Calculated properties

orthorhombic MgPd₅Al₂ intermetallic (space group Pbam) by r2SCAN → average Bader charge of Mg 1.60 e, average Bader charge of Pd -0.99 e, average Bader charge of Al 1.68 e
monoclinic ruthenium silicide Ru₂Si (space group Cm) by r2SCAN → average Bader charge of Ru -0.33 e, average Bader charge of Si 0.67 e
orthorhombic Hf₂ZrCoCu₂Al₃ (space group Amm2) by r2SCAN → average Bader charge of Hf 1.47 e, average Bader charge of Zr 1.47 e, average Bader charge of Co -3.29 e, average Bader charge of Cu -2.28 e, average Bader charge of Al 1.15 e
cubic potassium cadmium zinc fluoride K₂CdZnF₆ (space group Fm3̄m) by r2SCAN → average Bader charge of K 0.91 e, average Bader charge of Cd 1.49 e, average Bader charge of Zn 1.52 e, average Bader charge of F -0.80 e
monoclinic Mg₃Au₄Ga₇ intermetallic (space group C2/m) by r2SCAN → average Bader charge of Mg 1.61 e, average Bader charge of Au -1.47 e, average Bader charge of Ga 0.15 e
rhombohedral lanthanum gallium nitride LaGaN (space group R3̄m) by r2SCAN → average Bader charge of La 1.78 e, average Bader charge of Ga -0.08 e, average Bader charge of N -1.70 e
orthorhombic cobalt hafnium nitride CoHf₆N₄ (space group Cmcm) by r2SCAN → average Bader charge of Co -2.18 e, average Bader charge of Hf 1.69 e, average Bader charge of N -1.99 e
orthorhombic K₂MgHF₃ (space group Immm) by r2SCAN → average Bader charge of K 0.87 e, average Bader charge of Mg 1.75 e, average Bader charge of H -0.79 e, average Bader charge of F -0.90 e
alpha-dysprosium disilicate by r2SCAN → average Bader charge of Dy 2.28 e, average Bader charge of Si 3.31 e, average Bader charge of O -1.60 e
MnNi5Zn2 (space group I4/mmm) by r2SCAN → average Bader charge of Mn 0.69 e, average Bader charge of Ni -0.22 e, average Bader charge of Zn 0.20 e
triclinic Al₈Ta₆O₂₇F (space group P1) by r2SCAN → average Bader charge of Al 2.60 e, average Bader charge of Ta 3.07 e, average Bader charge of O -1.42 e, average Bader charge of F -0.93 e
BaMgPdAu (space group R3m) by r2SCAN → average Bader charge of Ba 1.26 e, average Bader charge of Mg 1.46 e, average Bader charge of Pd -1.32 e, average Bader charge of Au -1.41 e